With HSE06, we obtain for the N-for-Si substitution in the near-interface region of SiO2 on polar-oriented 4H-SiC (0.6 Å into the 4H-SiC from interface 2, the C face, (000-1), of 4H-SiC against SiO2, at a site bonded to 4 C) (remark: one site in one model; includes a wider rearrangement of the stack; this method missed its lab check) an effective U for charge state 0 of 0.69 eV, an effective U for charge state -1 of 1.80 eV and an effective U for charge state -2 of -0.31 eV.
With r²SCAN, we obtain for interstitial H near the interface of HfO2 on GaN(0001) (4.6 Å into the amorphous HfO2 from interface 2, the N face, (000-1), of GaN against HfO2, bonded to 1 O at charge +1, bonded to 3 Hf at charge -1) (remark: one site in one model; the H stays a proton, with its electrons on the stack's own atoms; the same calculation in HSE06 missed its lab check) an effective U for charge state 0 of -2.41 eV.
With HSE06, we obtain for an O interstitial defect near the Al2SiO5–GaN(0001) interface (4.6 Å into the amorphous Al2SiO5 from interface 2, the N face, (000-1), of GaN against Al2SiO5, bonded to 2 Al + 1 O at charge 0, bonded to 2 Al at charge -2) (remark: one site in one model; includes a wider rearrangement of the stack; the defect moves or rebonds away from this site; its depth differs with its charge; this method missed its lab check) an effective U for charge state -1 of -0.58 eV.
Calculations on N_O point defect close to the interface of amorphous SiO2 on amorphous InGaZnO4 (1.3 Å into the amorphous InGaZnO4 from interface 1, at a site bonded to 1 Ga + 2 In) with HISS (remark: one site in one model; includes a wider rearrangement of the stack; not converged with the cell's size; an unsure charge correction; the same calculation in HSE06 missed its lab check) yield an effective U for charge state +3 of -0.83 eV.
Calculations on a Si vacancy near the Ge/Si(001) interface with the Ge pseudomorphic (4.8 Å into the Si from interface 1, at a site bonded to 4 Si) with TASK (remark: one site in one model; the same calculation in HSE06 missed its lab check) yield an effective U for charge state -1 of 0.03 eV.
Calculations on interstitial O near the interface of amorphous HfO2 on amorphous In2O3 (2.4 Å into the amorphous HfO2 from interface 1, bonded to 1 Hf + 2 O at charge +2, bonded to 2 Hf + 2 In at charge -2) with HSE06 (remark: one site in one model; the defect moves or rebonds away from this site; its depth differs with its charge; this method missed its lab check) yield an effective U for charge state +1 of 0.25 eV.
With HSE06, we obtain for Zr on Si's site near the interface of orthorhombic Hf0.5Zr0.5O2(100) on amorphous SiO2 (1.5 Å into the amorphous SiO2 from interface 1, at a site bonded to 4 O) (remark: one site in one model; this method missed its lab check) an effective U for charge state -1 of 0.38 eV.
Calculations on a V_Ge center in the near-interface region of SiO2-on-Si0.75Ge0.25(110) with Si0.75Ge0.25 strained in plane to Si (2.9 Å into the Si0.75Ge0.25 from interface 1, at a site bonded to 1 Ge + 3 Si) with HSE06 (remark: one site in one model; a nearby site is lower; a lower state of another sort isn't counted; not converged with the cell's size; this method missed its lab check) yield an effective U for charge state 0 of 0.73 eV.
Calculations on H interstitial close to the Si(001)/Si2N2O interface (8.4 Å into the Si from interface 1, bonded to 2 Si at charge +1, bonded to 1 Si at charge -1) with TASK (remark: one site in one model; the same calculation in HSE06 missed its lab check) yield an effective U for charge state 0 of -0.19 eV.
With r²SCAN, we obtain for interstitial C near the interface of amorphous Al2O3 on amorphous InGaZn4O7 (1.8 Å into the amorphous InGaZn4O7 from interface 1, bonded to 3 O at charge +4, bonded to 1 O + 2 Zn at charge 0) (remark: one site in one model; not converged with the cell's size; its depth differs with its charge; the same calculation in HSE06 missed its lab check) an effective U for charge state +3 of -1.57 eV and an effective U for charge state +2 of 2.19 eV.
With DD-PBE0, we obtain for O_i in a-Ga-Zn-O (Ga:Zn = 1:5) (at a site where it rests at charge 0 as a peroxide ion, with O bonded to Zn at 2.02 Å, Zn at 2.03 Å, Zn at 2.10 Å, and O bonded to Zn at 1.96 Å, Zn at 2.16 Å) (remark: a learned potential made the glass; not checked against measurements, and a related check on crystals missed; a single hole may be bound too weakly; one site in one model; a lower form exists; includes a lasting rearrangement of the glass) an effective U of the defect of -0.98 eV.
Calculations on a Si vacancy near the Al2O3/Si(001) interface (4.6 Å into the Si from interface 2, the lower (001) face of Si against Al2O3, at a site bonded to 4 Si) with TASK (remark: one site in one model; the same calculation in HSE06 missed its lab check) yield an effective U for charge state +1 of 0.22 eV.
Calculations on near-interface Hf_Si in the HfO2/Si(001) system (1.3 Å into the Si from interface 2, the lower (001) face of Si against HfO2, at a site bonded to 4 Si) with TASK (remark: one site in one model; includes a wider rearrangement of the stack; its depth differs with its charge) yield an effective U for charge state 0 of 1.46 eV.
With HSE06, we obtain for C interstitial close to the Si(001)/Si4O5N2 interface (0.7 Å into the Si from interface 2, bonded to 1 H + 3 Si at charge +2, bonded to 3 Si at charge -2) (remark: one site in one model; includes a wider rearrangement of the stack; its rebonding leaves an atom further out short of a bond; not converged with the cell's size; this method missed its lab check) an effective U for charge state -1 of 0.20 eV.
With HSE06, we obtain for interstitial H near the a-La2O3/a-SiO2 interface (1.8 Å into the amorphous La2O3 from interface 2, bonded to 1 O at charge +1, bonded to 3 La at charge -1) (remark: one site in one model; includes a wider rearrangement of the stack; the H stays a proton, with its electrons on the stack's own atoms; not converged with the cell's size; this method missed its lab check) an effective U for charge state 0 of -2.27 eV.
Calculations on the H interstitial near the amorphous HfO2/monolayer WS2 interface (0.4 Å into the monolayer WS2 from interface 1, bonded to 1 O at charge +1, bonded to 1 Hf at charge -1) with HSE06+D3(BJ) (remark: one site in one model; its depth differs with its charge; this method missed its lab check) yield an effective U for charge state 0 of -3.33 eV.
Calculations on N on O's site near the interface of SiO2 on the polar faces of Al0.25Ga0.75N (5.5 Å into the amorphous SiO2 from interface 2, the N face, (000-1), of Al0.25Ga0.75N against SiO2, at a site bonded to 2 Si) with HISS (remark: one site in one model; not converged with the cell's size; the same calculation in HSE06 missed its lab check) yield an effective U for charge state +1 of 1.14 eV.
With TASK, we obtain for a Ge vacancy near the HfO2/Ge(001) interface (1.8 Å into the Ge from interface 1, the upper (001) face of Ge against HfO2, at a site bonded to 4 Ge) (remark: one site in one model; the defect moves or rebonds away from this site; includes a wider rearrangement of the stack; the same calculation in HSE06 missed its lab check) an effective U for charge state +3 of 0.27 eV.
Calculations on interstitial O near the interface of orthorhombic HfO2(100) on amorphous SiO2 (1.2 Å into the amorphous SiO2 from interface 1, bonded to 2 O at charge +2, bonded to 1 Hf + 1 Si at charge -2) with r²SCAN (remark: one site in one model; not converged with the cell's size; the same calculation in HSE06 missed its lab check) yield an effective U for charge state -1 of -0.33 eV.
Calculations on gallium vacancy near the heterointerface of pseudomorphic Al0.5Ga0.5N grown on GaN(0001) (4.1 Å into the Al0.5Ga0.5N from interface 1, the Ga face, (0001), of GaN against Al0.5Ga0.5N, at a site bonded to 4 N) with HISS (remark: one site in one model; the same calculation in HSE06 missed its lab check) yield an effective U for charge state -1 of 0.54 eV and an effective U for charge state -2 of 0.42 eV.
Calculations on an O vacancy near the interface of orthorhombic HfO2(100) on amorphous Al2O3 (0.1 Å into the orthorhombic HfO2 from interface 2, at a site bonded to 1 Al + 2 Hf) with HISS (remark: one site in one model; the same calculation in HSE06 missed its lab check) yield an effective U for charge state +1 of -0.66 eV and an effective U for charge state 0 of 1.63 eV.
With HISS, we obtain for O_i in a-Ga-Zn-O (Ga:Zn = 5:1) (at a site where it rests at charge 0 as a peroxide ion, with O bonded to Ga at 1.92 Å, Ga at 2.02 Å, and O bonded to Zn at 1.99 Å, Ga at 2.05 Å) (remark: a learned potential made the glass; not checked against measurements, and a related check on crystals missed; a single hole may be bound too weakly; one site in one model) an effective U of the defect of -0.09 eV.
With r²SCAN, we obtain for near-interface H interstitial in the o-Hf0.5Zr0.5O2(100)/a-Al2O3 stack (6.4 Å into the orthorhombic Hf0.5Zr0.5O2 from interface 1, bonded to 1 O at charge +1, bonded to 1 Hf + 2 Zr at charge -1) (remark: one site in one model; the H stays a proton, with its electrons on the stack's own atoms; the same calculation in HSE06 missed its lab check) an effective U for charge state 0 of -2.44 eV.
Calculations on a Si vacancy near the Si3N4/Si(001) interface (9.3 Å into the Si from interface 1, at a site bonded to 4 Si) with TASK (remark: one site in one model; a nearby site is lower; a lower state of another sort isn't counted; the same calculation in HSE06 missed its lab check) yield an effective U for charge state +1 of 0.35 eV.
With HSE06 (relaxed in HSE06), we obtain for substitutional N on the O site in amorphous Ga-Zn-O (Ga:Zn = 1:1) (at an O site originally bonded to Ga at 1.85 Å, Ga at 1.89 Å, Zn at 1.97 Å) (remark: a learned potential made the glass; not checked against measurements, and a related check on crystals missed; one site in one model; includes a lasting rearrangement of the glass) an effective U of the defect of 0.08 eV.
With HSE06, we obtain for interstitial O near the interface of HfO2/SiO2 on Si(110) (1.6 Å into the amorphous HfO2 from interface 3, the second interface of SiO2 with HfO2, bonded to 2 Hf + 1 O at charge 0, bonded to 3 Hf at charge -2) (remark: one site in one model; the defect moves or rebonds away from this site; its depth differs with its charge; this method missed its lab check) an effective U for charge state -1 of -1.11 eV.
Calculations on interstitial H near the interface of Al2O3 on As-terminated GaAs(001) (2.4 Å into the GaAs from interface 2, the lower As-terminated (001) face of GaAs against Al2O3, bonded to 1 As at charge +1, bonded to 1 Ga at charge -1) with HSE06 (remark: one site in one model; its depth differs with its charge; this method missed its lab check) yield an effective U for charge state 0 of -2.12 eV.
Calculations on a vacant arsenic site near the boundary between the HfO2 overlayer and indium-terminated InAs(001) (8.1 Å into the InAs from interface 1, the upper cation-terminated (001) face of InAs against HfO2, at a site bonded to 4 In) with r²SCAN (remark: one site in one model; the same calculation in HSE06 missed its lab check) yield an effective U for charge state +2 of -0.51 eV, an effective U for charge state +1 of 0.92 eV, an effective U for charge state 0 of -0.12 eV and an effective U for charge state -1 of 0.55 eV.
With r²SCAN, we obtain for N on O's site near the interface of SiO2 on the polar faces of GaN (1.2 Å into the amorphous SiO2 from interface 2, the N face, (000-1), of GaN against SiO2, at a site bonded to 2 Si) (remark: one site in one model; includes a wider rearrangement of the stack; not converged with the cell's size; the same calculation in HSE06 missed its lab check) an effective U for charge state +1 of 1.76 eV and an effective U for charge state 0 of -0.54 eV.
Calculations on Fe on In's site near the interface of amorphous HfO2 on amorphous In3GaZn2O8 (0.7 Å into the amorphous In3GaZn2O8 from interface 2, at a site bonded to 6 O) with HISS (remark: one site in one model; includes a wider rearrangement of the stack; not converged with the cell's size) yield an effective U for charge state +1 of 0.97 eV.
With r²SCAN, we obtain for interstitial H near Si3N4-covered polar faces of GaN (4.9 Å into the GaN from interface 2, the N face, (000-1), of GaN against Si3N4, bonded to 1 N at charge +1, bonded to 3 Ga at charge -1) (remark: one site in one model; the same calculation in HSE06 missed its lab check) an effective U for charge state 0 of -2.24 eV.
With r²SCAN, we obtain for interstitial O near the interface of SiO2 on Si(111) (0.7 Å into the Si from interface 2, bonded to 2 Si at charge 0, bonded to 2 Si at charge -2) (remark: one site in one model; its rebonding leaves an atom further out short of a bond; the defect moves or rebonds away from this site; its depth differs with its charge; the same calculation in HSE06 missed its lab check) an effective U for charge state -1 of -1.75 eV.